Calculated properties

| crystal | case | functional | remark | result |
|---|---|---|---|---|
| adsorbed CH3 on a fluorinated monoclinic HfO2 (-111) surface carrying 18.3 F atoms per nm² | non-dissociative adsorption, θ = 0.76 nm⁻² | RPBE-D3//r²SCAN+rVV10 | not checked against measurements; the surface is metastable, as it has a lower form | adsorption energy (negative if bound) -0.20 eV |
| monoclinic HfO2(010) between W(110) electrodes | W atom (bonded to 1 O at 2.04 Å and 10 W at 2.63 to 3.36 Å; in the electrode's outer plane) in a stack | LAK ΔSCF on r²SCAN geometries | atoms' shifts narrowly missed their lab check; one small model of the interface | W 4f7/2 core-level binding energy referenced to EF and calibrated against one experimental peak 31.30 eV; W 4f core-level shift relative to the mean binding energy inside the electrode 0.22 eV |
| CH4 on an a-SiO2 slab with surface densities of 2.1 trimethylsiloxy and 2.1 OH per nm² | non-dissociative adsorption, θ = 0.69 nm⁻² | r²SCAN+rVV10 | one small patch, and a learned potential made the glass; the surface is metastable, as it has a lower form | net charge of the adsorbed species by Bader partitioning 0.00 e; vacuum energy level shift on adsorption 0.01 eV |
| gas-phase reaction Sn(iPr)Cl3 → SnHCl3 + propene | - | transition-state theory on PBE0-D3(BJ) | not checked against measurements | log10 k_uni (s⁻¹) in the high-pressure limit at 200 °C -21.2; log10 k_uni (s⁻¹) in the high-pressure limit at 300 °C -15.1; log10 k_uni (s⁻¹) in the high-pressure limit at 400 °C -10.9 |
| the midpoint of the slip by 1/6[11-2] on (111) in a random fcc Cu0.917Ni0.083 alloy | without segregation | DFT (r2SCAN) | rough | dilation normal to the fault plane 0.06 Å |
| heteroepitaxial GaP on Si(001) constrained to the substrate's in-plane lattice constant | Si atom (bonded to 3 Si at 2.33 to 2.35 Å and 1 Ga at 2.36 Å; 1.4 Å into the Si from the interface) in a stack | hybrid DFT (HSE06) | one small model of the interface | ground-state intrinsic atomic orbital charge q_IAO of Si -0.05 e |
| CoAl(110) slab with Al/Co termination and an OH adsorbate layer | 0.91 nm² surface supercell | RPBE//rev-vdW-DF2 | not checked against measurements; the surface itself rearranges; lies above a mixture of thinner and denser layers in rev-vdW-DF2 | integral formation energy per adsorbate at 11.0 nm⁻², H2O(g)/H2(g) references -0.33 eV |
| bare W(110) surface | reaction MoF6 → MoF5* + F* at a full inhibitor layer of 3-hexyne (bound by hexyne → C6H9* + ½ H2; 3.4 per nm²), less one molecule per cell,, 1.48 nm² surface unit cell | r²SCAN+rVV10 | an unconfirmed saddle | Bader charge of the reacting Mo atom at the transition state 2.48 e; Bader charge of the reacting F atom at the transition state -0.74 e |
| amorphous ternary oxide containing indium and zinc in a mole ratio of 1 to 5 | H atom (neighbours Zn at 1.71 Å (which has 3 O), Zn at 1.82 Å (4 O), Zn at 2.12 Å (4 O); nearest O at 2.51 and 2.62 Å) at interstitial H (charge 0; as H on metal; nearest metals Zn at 1.7 Å, Zn at 1.8 Å, Zn at 2.1 Å, Zn at 3.0 Å and Zn at 3.1 Å) | DFT (r2SCAN) | a learned potential made the glass; the structure isn't a minimum in HSE06; this form is never the stable one in HSE06 | isotropic part of the ¹H hyperfine tensor 445 MHz; ¹H A-tensor principal value (smallest by absolute value) 444 MHz; A_mid(¹H) (hyperfine principal value of intermediate magnitude) 445 MHz; largest-magnitude principal value of the ¹H hyperfine tensor 448 MHz |
| monolayer puckered GeS (free-standing) containing S_Ge | - | rev-vdW-DF2 | the same atoms are lower as another defect; one charge is never the lowest in HSE06 (negative U); such values missed their lab check | (0/−1) acceptor level above the valence band 1.00 eV; (0/−1) acceptor level below the conduction band 0.66 eV; vacuum-referenced (0/-1) charge transition level -4.16 eV |
| amorphous InGaZnO4 (a-InGaZnO4) | O atom (neighbours Zn at 1.98 Å (which has 5 O), In at 2.04 Å (5 O), In at 2.14 Å (5 O)), sample 1, generated by quenching, no defect introduced, smeared by 1 eV, energy axis anchored to the peak position measured for ZnO | r²SCAN with half a core hole | such values missed their lab check; a learned potential made the glass | rising-edge energy at 0.25 Mb in the O K-edge absorption spectrum 530.83 eV; O K-edge XAS centroid (528–548 eV) 538.48 eV; oxygen K-edge absorption peak energy (1st of 2 peaks) 532.4 eV; O K-edge XAS peak position (peak 2 of 2) 538.0 eV |
| Cu(100) with 1.0 Br/nm² on the terrace | etch step *Cu + *Br → CuBr(g) (the Cu is an adatom, and takes Br from the terrace), surface unit cell of 1.01 nm² | transition-state theory on r²SCAN+rVV10 | not checked against measurements; the products lie above the transition state | log10 of the rate constant for crossing the barrier (in s⁻¹) at 25 °C 9.3; log10 of the rate constant for crossing the barrier (in s⁻¹) at 250 °C 10.6; log10 of the rate constant for crossing the barrier (in s⁻¹) at 600 °C 11.2 |
| otherwise H-covered GaN(0001), with one Si atom in the nearest like top site that isn't bonded to the site | reaction NH3(g) + CH3* → NH2* + CH4(g) (exchange with a surface group; the molecule's H atom bonds to the surface group's C atom, and the rest of the molecule stays on the surface) at a surface Ga atom, H on three top atoms in four, a neighbouring Ga bears H, 1.05 nm² cell | rev-vdW-DF2//r²SCAN+rVV10 | not checked against measurements | pre-reaction adsorption energy, negative when bound -1.72 eV; reaction energy ΔE, separated reactants → separated products -0.64 eV; reaction energy ΔE, separated reactants → adsorbed products (before desorption) -0.52 eV; E_des (product) -0.12 eV |
| surface reaction CH2C(O)CHC(CH)O_ads → CH2C(O)CHCO_ads + CH_ads over Rh(111) | - | rev-vdW-DF2 | this method missed its lab check | ETS − EIS, with the adsorbed reactant as initial state 0.52 eV |
| RuO + F⁺ dissociation channel of isolated RuOF⁺ | - | ωB97M-V//ωB97X-D3(BJ) | not checked against measurements | dissociation energy at 0 K 13.10 eV |
| amorphous ternary oxide containing indium and gallium in a mole ratio of 1 to 1 | O atom (neighbours In at 2.19 Å (which has 4 O), In at 2.20 Å (5 O), In at 2.21 Å (6 O), In at 2.24 Å (5 O); 2.76 Å from the defect) at an O vacancy (charge 0; the missing O was bonded to 2 In and 1 Ga; nearest metals Ga at 1.7 Å, In at 1.9 Å, In at 2.0 Å, Ga at 3.7 Å and In at 3.7 Å), broadened by 1 eV, energy scale aligned to the experimental peak of ZnO | r²SCAN with half a core hole | not checked against measurements; a learned potential made the glass; the structure isn't a minimum in HSE06 | oxygen K-edge photoabsorption cross section at peak 1 of 3 1.13 Mb; O K-edge XAS intensity at the top of peak 2 of 3 (as a cross section) 0.70 Mb; oxygen K-edge X-ray absorption cross section at peak 3 of 3 1.08 Mb |